Simulation summary

| formula | system | method | remark | harmonic wavenumber [cm-1] |
|---|---|---|---|---|
| Q³ α-cristobalite SiO2(101) surface (4.9 SiOH nm⁻²) | band of the bend of SH bonded to Hf (one mode per cell) at the reacting site after the step O-HfI3* + H2S → O-HfI2(SH)* + HI (earlier: HfI4 binds at O-H and loses I as HI), slab model with a cell area of 1.6 nm² | rev-vdW-DF2 | such values missed their lab check in r2SCAN+rVV10; the product may have lower forms | 593 |